DFT results

cubic InCuPtNi in F-43m by r2SCAN meta-GGA => mean Bader charge (Ni) 0.02 e, mean Bader charge (Pt) -0.85 e, mean Bader charge (Cu) 0.14 e, mean Bader charge (In) 0.69 e
Ti5ZnAl2 in I4/mmm by r2SCAN meta-GGA => mean Bader charge (Ti) 0.63 e, mean Bader charge (Zn) -1.46 e, mean Bader charge (Al) -0.83 e
orthorhombic AlAu3Sr2 in Pmm2 by r2SCAN meta-GGA => mean Bader charge (Sr) 1.43 e, mean Bader charge (Au) -1.32 e, mean Bader charge (Al) 1.11 e
triclinic C12H23PSe in P-1 by r2SCAN+rVV10 => mean Bader charge (C) -0.14 e, mean Bader charge (H) 0.01 e, mean Bader charge (P) 1.93 e, mean Bader charge (Se) -0.57 e
rhombohedral Re2W3Ba8O24 in R-3m by r2SCAN meta-GGA => mean Bader charge (Ba) 1.62 e, mean Bader charge (W) 3.03 e, mean Bader charge (Re) 3.05 e, mean Bader charge (O) -1.17 e
monoclinic PaCa2Li3S6 in C2/m by r2SCAN meta-GGA => mean Bader charge (Li) 0.91 e, mean Bader charge (Ca) 1.51 e, mean Bader charge (Pa) 2.35 e, mean Bader charge (S) -1.35 e
hexagonal BiAl5Ca5 in P-6m2 by r2SCAN meta-GGA => mean Bader charge (Ca) 1.29 e, mean Bader charge (Al) -0.88 e, mean Bader charge (Bi) -2.06 e
MgTi2CoIr2Al2 in P-4m2 by r2SCAN meta-GGA => mean Bader charge (Mg) 1.56 e, mean Bader charge (Ti) 1.39 e, mean Bader charge (Co) -0.54 e, mean Bader charge (Ir) -3.59 e, mean Bader charge (Al) 1.69 e
Mg8AuZn2 in C2/m by r2SCAN meta-GGA => mean Bader charge (Mg) 1.38 e, mean Bader charge (Au) -4.05 e, mean Bader charge (Zn) -3.50 e
triclinic CrCu2Ba2F12 in P-1 by r2SCAN+U => mean Bader charge (Ba) 1.78 e, mean Bader charge (Cu) 1.44 e, mean Bader charge (Cr) 2.31 e, mean Bader charge (F) -0.73 e
U3O6S2 in Amm2 by r2SCAN+U => mean Bader charge (U) 2.80 e, mean Bader charge (O) -1.11 e, mean Bader charge (S) -0.87 e
monoclinic Na3Fr2Br5 in C2/m by r2SCAN+rVV10 => mean Bader charge (Fr) 0.84 e, mean Bader charge (Na) 0.88 e, mean Bader charge (Br) -0.86 e
orthorhombic In2AuSr in Cmcm by r2SCAN meta-GGA => mean Bader charge (Sr) 1.37 e, mean Bader charge (Au) -1.30 e, mean Bader charge (In) -0.03 e
MgZrCuZn in F-43m by r2SCAN meta-GGA => mean Bader charge (Mg) 1.56 e, mean Bader charge (Zr) 1.27 e, mean Bader charge (Cu) -1.48 e, mean Bader charge (Zn) -1.35 e
K3SrMg2Cl9 in P-3m1 by r2SCAN+rVV10 => mean Bader charge (K) 0.90 e, mean Bader charge (Sr) 1.61 e, mean Bader charge (Mg) 1.74 e, mean Bader charge (Cl) -0.87 e
La2MnO5 in P21/c by r2SCAN+U => mean Bader charge (La) 2.15 e, mean Bader charge (Mn) 1.98 e, mean Bader charge (O) -1.25 e
tetragonal Ga2Mg2La in P4/mmm by r2SCAN meta-GGA => mean Bader charge (La) 1.40 e, mean Bader charge (Mg) 1.29 e, mean Bader charge (Ga) -1.98 e
ε-SnAg3 by r2SCAN meta-GGA => mean Bader charge (Ag) -0.08 e, mean Bader charge (Sn) 0.25 e
trigonal Pd9Ca3B2As in P-3m1 by r2SCAN meta-GGA => mean Bader charge (Ca) 1.43 e, mean Bader charge (Pd) -0.45 e, mean Bader charge (B) 0.13 e, mean Bader charge (As) -0.46 e
monoclinic RuCoFe2Sb8 in P2/m by r2SCAN meta-GGA => mean Bader charge (Fe) 0.06 e, mean Bader charge (Co) -0.11 e, mean Bader charge (Ru) -0.40 e, mean Bader charge (Sb) 0.05 e
orthorhombic NiNb2S4 in Pnnm by r2SCAN meta-GGA => mean Bader charge (Ni) 0.76 e, mean Bader charge (Nb) 1.55 e, mean Bader charge (S) -0.96 e
tetragonal In4PdZr3 in P4/mmm by r2SCAN meta-GGA => mean Bader charge (Zr) 0.88 e, mean Bader charge (Pd) -0.66 e, mean Bader charge (In) -0.49 e
tetragonal Ir4LaB4 in P42/n by r2SCAN meta-GGA => mean Bader charge (La) 1.70 e, mean Bader charge (Ir) -0.57 e, mean Bader charge (B) 0.14 e
Na2MnIr2S6 in C2/m by r2SCAN meta-GGA => mean Bader charge (Na) 0.86 e, mean Bader charge (Mn) 1.34 e, mean Bader charge (Ir) 0.62 e, mean Bader charge (S) -0.72 e